DFT results

| Formula | Space group | Method | Remark | Alloy formation enthalpy from the Pmmm parent compounds Mg2La4HgSn and Ag2La4HgSn [meV atom⁻¹] |
|---|---|---|---|---|
| orthorhombic Ag1 Hg1 La4 Mg1 Sn1 | Pmmm | PBEsol | doubtful: the cell and its end members may not have kept one structure | 16.82 |